Calculated properties

compound, system, method, remark, result
slab of Ge(111) whose top-layer atoms are each capped with one H, "etch step (*Ge)SiH2(OH) + HCl(g) → *GeH + SiH2Cl(OH)(g) (HCl breaking the last Si-Ge back bond), periodic slab with a lateral area of 1.25 nm²", r2SCAN+rVV10, not checked against measurements, reactant adsorption energy (negative if bound) -0.31 eV; reaction energy from separated reactants to separated products -0.66 eV; final-state energy relative to the separated reactants (products still adsorbed) -0.87 eV; desorption energy of the gas-phase product 0.21 eV
LaF3 (0001) surface, "ligand transfer F* + B(OCH3)3 → OCH3* + BF(OCH3)2, which hands OCH3 to a top La atom (originally bonded to 9 F), lateral cell area of 1.33 nm²", HSE06-D3(BJ)//r2SCAN+rVV10, not checked against measurements, adsorption energy before reaction (negative if bound) -1.23 eV; E(adsorbed products) − E(separated reactants) -0.85 eV
"hydroxylated (001) surface of anatase TiO2, bearing 4.7 terminal OH groups per square nanometre", "reaction OH* + tBuOH → OtBu* + H2O (surface group's replacement), 1.28 nm² slab cell", ωB97M-V//r2SCAN+rVV10, not checked against measurements, adsorption energy before reaction (negative if bound) -0.83 eV; reaction energy from separated reactants to separated products -0.38 eV; reaction energy excluding product desorption (separated reactants to adsorbed products) -0.75 eV; E_des of the gaseous product 0.36 eV
NiCl2 (10-14) surface, "ligand transfer Cl* + BBr3 → Br* + BClBr2, which hands Br to a top Ni atom (originally bonded to 5 Cl), lateral cell area of 1.44 nm²", HSE06-D3(BJ)//r2SCAN+rVV10, not checked against measurements, adsorption energy before reaction (negative if bound) -0.95 eV; reaction energy from the separated reactants to the separated products -0.28 eV; E(adsorbed products) − E(separated reactants) -0.75 eV; desorption energy (E_des) of the gas-phase product 0.47 eV
Si(100)-2×1 slab with the dangling bond of every dimer atom saturated by one H, "reaction Si-H* + Si(OEt)4 → Si-OEt* + SiH(OEt)3 (ligand's swap with surface hydrogen), periodic cell with a 1.18 nm² cross section", RPBE//r2SCAN+rVV10, not checked against measurements, "reactant adsorption energy (negative if bound) 0.36 eV; reaction energy from separated reactants to separated products 0.30 eV; overall reaction energy at the most favourable site found (isolated reactants → isolated products) 0.32 eV; energy change on going from infinitely separated reactants to surface-bound products, before any desorb 0.68 eV; desorption energy E_des of the gaseous product -0.39 eV"
ZnF2 (110) surface, "ligand transfer F* + SiBr4 → Br* + SiFBr3, which hands Br to a top Zn atom (originally bonded to 5 F), lateral cell area of 1.65 nm²", rev-vdW-DF2//r2SCAN+rVV10, not checked against measurements, adsorption energy before reaction (negative if bound) -0.71 eV; reaction energy from the separated reactants to the separated products -0.92 eV; E(adsorbed products) − E(separated reactants) -1.06 eV; desorption energy (E_des) of the gas-phase product 0.14 eV
alpha-cristobalite SiO2 (101) surface bearing 4.9 F per square nanometre, "ligand transfer F* + SiF2Cl2 → Cl* + SiF3Cl, which hands Cl to a top Si atom (originally bonded to 3 O and 1 F), lateral cell area of 1.63 nm²", ωB97M-V//r2SCAN+rVV10, not checked against measurements, adsorption energy before reaction (negative if bound) -0.36 eV; reaction energy from the separated reactants to the separated products -0.04 eV; E(adsorbed products) − E(separated reactants) -0.23 eV; desorption energy (E_des) of the gas-phase product 0.19 eV
"hydroxylated α-Al2O3 substrate, (0001) face, bridging OH site density 15.3 nm⁻²", "reaction O-H* + Ni(iPr-amd)2 → O-Ni(iPr-amd)* + HiPr-amd (first ligand exchange; iPr-amd = N,N'-diisopropylacetamidinato), 1.37 nm² slab cell", RPBE//r2SCAN+rVV10, not checked against measurements, "adsorption energy before reaction (negative if bound) 1.08 eV; reaction energy from separated reactants to separated products 0.87 eV; reaction energy from separated reactants to separated products, best site found 0.75 eV; reaction energy excluding product desorption (separated reactants to adsorbed products) 1.95 eV; E_des of the gaseous product -1.08 eV"
(100) surface of Si0.5Ge0.5 in the 2×1 reconstruction with one H at each end of every dimer, "etch step (*Ge)2(*SiH)Ge• + C2F6(g) → (*Ge)2(*SiH)GeF + CF3(CF2)(g) (the dangling bond taking F from C2F6), periodic slab with a lateral area of 1.22 nm²", HSE06-D3(BJ)//r2SCAN+rVV10, not checked against measurements; one random arrangement of the alloy, reactant adsorption energy (negative if bound) -0.20 eV; reaction energy from separated reactants to separated products 0.56 eV; final-state energy relative to the separated reactants (products still adsorbed) 0.32 eV; desorption energy of the gas-phase product 0.23 eV
C(100)-(2×1):H diamond with one H per dimer C, "etch step (*C)2(*CH)CH + HF(g) → (*C)2CHF + *CH2 (HF breaking the C-C dimer bond), periodic slab with a lateral area of 1.01 nm²", r2SCAN+rVV10, not checked against measurements, reactant adsorption energy (negative if bound) -0.18 eV; E(product) − E(separated reactants) 1.40 eV
bare AlN(10-10), "etch step *AlCl2 + Cl2(g) → *AlCl2-Cl + Cl (on 1 Al and 1 N), where Cl is shared with Al (Cl2 splitting its Cl-Cl bond; once the site has reacted with 2 Cl2), 0.93 nm² cell", r2SCAN+rVV10, not checked against measurements, adsorption energy before reaction (negative if bound) -1.22 eV
hydroxyl-covered (0001) face of hexagonal La2O3 with an areal density of 10.0 OH nm⁻², "reaction O-H* + LaCp3 → O-La(C5H5)2* + CpH (first ligand exchange), 1.20 nm² slab cell", RPBE//r2SCAN+rVV10, not checked against measurements, "adsorption energy before reaction (negative if bound) 0.07 eV; reaction energy from separated reactants to separated products 0.03 eV; reaction energy from separated reactants to separated products, best site found 0.04 eV; reaction energy excluding product desorption (separated reactants to adsorbed products) 0.49 eV; E_des of the gaseous product -0.46 eV"
bare Rh(111), "reaction WF6 → WF5* + F* (dissociative adsorption), 0.99 nm² cell", r2SCAN+rVV10, not checked against measurements; r2SCAN+rVV10's magnetism here may be an artefact, "adsorption energy before reaction (negative if bound) -0.70 eV; energy of the product relative to the separated reactants -0.41 eV; product energy referenced to the separated reactants, at the energetically preferred site found -0.65 eV"
fluorinated C-type (bixbyite) In2O3(111) with 3.4 μ-F per nm², "etch step *InF + HF(g) → *InF-F + H (on 1 O) (HF splitting its H-F bond), at a site with one In that starts bonded to O at 2.15, O at 2.16, O at 2.20, O at 2.25, O at 2.27 and F at 2.28 Å, 1.78 nm² cell", RPBE//r2SCAN+rVV10, not checked against measurements, reactant adsorption energy (negative if bound) -0.53 eV; E(product) − E(separated reactants) -0.46 eV
clean (001)-oriented slab of monoclinic ZrO2, "etch step SOCl2(g) → Cl (on 2 Zr) + SOCl (on 1 O and 2 Zr), with the surface's Zr-O parted (SOCl2 breaking its S-Cl bond), lateral cell area of 1.07 nm²", rev-vdW-DF2//r2SCAN+rVV10, "not checked against measurements; the surface is metastable, as it has a lower form", adsorption energy before reaction (negative if bound) -1.15 eV; E(product) − E(separated reactants) -2.79 eV
β-Si3N4(0001) slab with 6.0 NH2 and 6.0 NH surface sites per nm², "reaction N-H* + GeH4 → N-GeH3* + H2 (first ligand exchange), periodic cell with a 1.50 nm² cross section", r2SCAN+rVV10, not checked against measurements, "reactant adsorption energy (negative if bound) -0.24 eV; reaction energy from separated reactants to separated products 0.00 eV; energy change on going from infinitely separated reactants to surface-bound products, before any desorb -0.06 eV; desorption energy E_des of the gaseous product 0.06 eV"
clean (001)-oriented slab of monoclinic HfO2, "etch step SF6(g) → 2 F (each on 2 Hf) + SF4 (on 1 O), with the surface's O-Hf formed, and Hf-O parted (SF6 breaking its S-F bond), lateral cell area of 1.06 nm²", rev-vdW-DF2//r2SCAN+rVV10, "not checked against measurements; the surface is metastable, as it has a lower form", adsorption energy before reaction (negative if bound) -0.24 eV; E(product) − E(separated reactants) -3.20 eV
GaF3(01-12) (5-fold-coordinated site), "ligand transfer F* + Hhfac → hfac* + HF, which hands hfac to a top Ga atom (originally bonded to 5 F), lateral cell area of 2.01 nm²", ωB97M-V//r2SCAN+rVV10, not checked against measurements, adsorption energy before reaction (negative if bound) -1.61 eV; reaction energy from the separated reactants to the separated products -1.04 eV; E(adsorbed products) − E(separated reactants) -1.19 eV; desorption energy (E_des) of the gas-phase product 0.15 eV
LiF (100) surface, "ligand transfer F* + Zn(C2H5)2 → C2H5* + ZnF(C2H5), which hands C2H5 to a top Li atom (originally bonded to 5 F), lateral cell area of 1.18 nm²", r2SCAN+rVV10, not checked against measurements, adsorption energy before reaction (negative if bound) -0.51 eV; reaction energy from the separated reactants to the separated products 2.53 eV
clean InAs(110) slab, "etch step *InBr + Br2(g) → *InBr-Br + Br (on 1 As), where Br is shared with In (Br2 splitting its Br-Br bond; once the site has reacted with 1 Br2), lateral cell area of 1.57 nm²", ωB97M-V//r2SCAN+rVV10, not checked against measurements, adsorption energy before reaction (negative if bound) -0.66 eV
β-phase ZrF4(-111), "ligand transfer F* + AlCl(CH3)2 → Cl* + AlF(CH3)2, which hands Cl to a top Zr atom (originally bonded to 6 F), lateral cell area of 1.80 nm²", RPBE//r2SCAN+rVV10, not checked against measurements, adsorption energy before reaction (negative if bound) -0.06 eV; reaction energy from the separated reactants to the separated products 0.14 eV; E(adsorbed products) − E(separated reactants) 0.06 eV; desorption energy (E_des) of the gas-phase product 0.08 eV
pristine wurtzite ZnO(10-10), "reaction InMe3 → InMe2* + Me* (dissociative adsorption), 1.34 nm² slab cell", rev-vdW-DF2//r2SCAN+rVV10, not checked against measurements, adsorption energy before reaction (negative if bound) -1.64 eV; energy of the product relative to the separated reactants -1.73 eV
GaN (10-10) facet with one Ga–NH2 bond per top Ga and one N–H bond per top N, "reaction NH2* + H2O2 → OOH* + NH3 (surface group's replacement), periodic cell with a 0.99 nm² cross section", RPBE//r2SCAN+rVV10, not checked against measurements, "reactant adsorption energy (negative if bound) -0.25 eV; reaction energy from separated reactants to separated products -0.45 eV; overall reaction energy at the most favourable site found (isolated reactants → isolated products) -0.65 eV; energy change on going from infinitely separated reactants to surface-bound products, before any desorb 0.76 eV"
bare (110) face of InP, "reaction Ga(CH3)3(g) → Ga(CH3)2* + CH3* (dissociative adsorption; Ga(CH3)2 goes to the P atom and CH3 to the In atom) at two top atoms that face each other across a trough (bare In and bare P), periodic cell with a 1.47 nm² cross section", HSE06-D3(BJ)//r2SCAN+rVV10, not checked against measurements, reactant adsorption energy (negative if bound) -1.32 eV; energy of reaction from isolated reactants to product -1.28 eV
MgCl2 (10-14) surface, "ligand transfer Cl* + HI → I* + HCl, which hands I to a top Mg atom (originally bonded to 5 Cl), lateral cell area of 1.56 nm²", rev-vdW-DF2//r2SCAN+rVV10, not checked against measurements, adsorption energy before reaction (negative if bound) -0.27 eV; reaction energy from the separated reactants to the separated products 0.15 eV; E(adsorbed products) − E(separated reactants) 0.32 eV
"amorphous Si2N2O with 1.7 NH2, 3.4 OH and 3.4 NH per nm²", "etch step (*O)SiF3 + H2O(g) → *OH + SiF3(OH)(g) (H2O breaking the last Si-O back bond; once the site has reacted with 2 HF; the site also has a dative bond to *NH2), at the Si that starts bonded to F at 1.64, F at 1.64, F at 1.67, N at 1.74 and O at 1.77 Å, whose 1.77 Å bond breaks, 1.18 nm² cell", r2SCAN+rVV10, "not checked against measurements; one patch of a glass that a learned potential made; one site of one small amorphous model; the reference surface relaxed to a lower form; the surface is metastable, as it has a lower form", "reactant adsorption energy (negative if bound) -0.58 eV; ΔE_rxn (separated reactants → separated products, best site found) -0.01 eV"
clean cation-polar (A) GaAs(111)-2×2 surface, "reaction PH2C(CH3)3(g) → PHC(CH3)3* + H* (dissociative adsorption; PHC(CH3)3 goes to the Ga atom and H to the As atom) at two bonded surface atoms (bare Ga and bare As), 1.66 nm² slab cell", r2SCAN+rVV10, not checked against measurements, adsorption energy before reaction (negative if bound) -0.94 eV; energy of the product relative to the separated reactants -0.42 eV
otherwise H-covered Ge(001)-2×1, "reaction SiH2Cl2(g) → SiHCl2* + H* (dissociative adsorption; SiHCl2 goes to the Sn atom and H to the Ge atom) at the two atoms of one dimer (bare Ge and bare Sn), 2.56 nm² cell", HSE06-D3(BJ)//r2SCAN+rVV10 with a ωB97M-V cluster correction, not checked against measurements, adsorption energy before reaction (negative if bound) -0.59 eV
H-terminated 4H-SiC(000-1) (one H per surface C atom), "etch step (*Si)3CH + NF2(g) → (*Si)3C• + NHF2(g) (NF2• taking H), periodic slab with a lateral area of 0.98 nm²", HSE06-D3(BJ)//r2SCAN+rVV10 with a CCSD(T) cluster correction, not checked against measurements; its electronic state is in doubt; on the hexagonally stacked one of this polytype's two terraces, reactant adsorption energy (negative if bound) -0.12 eV
bare zinc-blende ZnS(110), "etch step CH2F2(g) → CH2F (on 1 S) + F (on 1 Zn) (CH2F2 breaking its C-F bond), lateral cell area of 1.22 nm²", RPBE//r2SCAN+rVV10, not checked against measurements, adsorption energy before reaction (negative if bound) 0.10 eV; E(product) − E(separated reactants) 0.59 eV
bare Cu2O(111), "etch step *Cu + *OH + HBr(g) → *Cu-Br + H2O(g) (HBr turning OH into H2O; once the site has reacted with 1 HBr), 1.24 nm² cell", RPBE//r2SCAN+rVV10, "not checked against measurements; the surface is metastable, as it has a lower form", reactant adsorption energy (negative if bound) -0.27 eV; reaction energy from separated reactants to separated products -1.27 eV; final-state energy relative to the separated reactants (products still adsorbed) -1.45 eV; desorption energy of the gas-phase product 0.17 eV
bare Cu(110), "etch step CHF3(g) → CHF2 (on 2 Cu) + F (on 2 Cu) (CHF3 breaking its C-F bond), 1.08 nm² cell", r2SCAN+rVV10, not checked against measurements, adsorption energy before reaction (negative if bound) -0.27 eV; E(product) − E(separated reactants) -0.67 eV